Simulation summary

gaseous Nb(tBu)Cl4⁺, doublet, in loosely held pieces, cation of: (tert-butyl)tetrachloroniobium / ωB97X-D3(BJ) / shortest Nb–Cl distance: 2.238 Å
amorphous In-Ga-Zn oxide (In:Ga:Zn = 1:1:2), hydroxyl's O at an O vacancy holding two H (charge +2) / LAK ΔSCF on r2SCAN geometries (remark: a learned potential made the glass; some sites include a lasting rearrangement of the glass) / intersite spread in the chemical shift of the O 1s photoelectron binding energy (1σ, 8 sites): 0.30 eV
low-cristobalite SiO2(101) (single-silanol coverage: 4.9 nm⁻²), those unreacted O-H bonds that were held in place (5 per cell) around the step O-SiMe3* + ZnEt2 → O-ZnEt* + SiMe3Et (earlier: SiMe3(NMe2) binds at O-H and loses NMe2 as HNMe2), 1.6 nm² supercell / finite-field PBEsol (remark: not checked against measurements; the product may have lower forms; each bond is taken as a local mode) / total integrated IR intensity of their stretching bands after the step (out-of-plane polarization): 38 km/mol
second transition state in the aqueous cleavage of the Si-O bond of Si(OH)3-OAs(OH)2 (a cluster model of arsenic-doped oxide) by water (helped by NH3), 3 further explicit waters, etchant at 1 mol/L, associative path; at this point: Si-O breaks / B3LYP-D4/C-PCM / d(Si–O) for the bond to the leaving group: 2.179 Å / imaginary-mode frequency ν_i (magnitude): 163 cm^-1